Pd2La3Ge4 (space group C2/m, no. 12), uniaxially strained by +1% along [010]; MACE-MPA-0 (machine-learned potential); strain energy 0.619 meV atom⁻¹; uniaxial stress σ (positive in tension) 0.851 GPa
In4BNP4 (space group R3m, no. 160), uniaxially strained by -3.6% along [0001]; r2SCAN; strain energy 14.03 meV atom⁻¹; uniaxial stress σ (positive in tension) -5.888 GPa
Cd4SeTeS2 (space group Amm2), +1.6% biaxial strain in the (100) plane, other dimensions held; PET-OMat-S+D3(BJ) (machine-learned potential); strain energy 4.974 meV atom⁻¹; ⟨σ∥⟩ (tension positive) 1.691 GPa
InSc5N6 (space group P4/mmm, no. 123), -3% biaxial strain parallel to (001); r2SCAN; strain energy 32.78 meV atom⁻¹; ⟨σ∥⟩ (tension positive) -15.82 GPa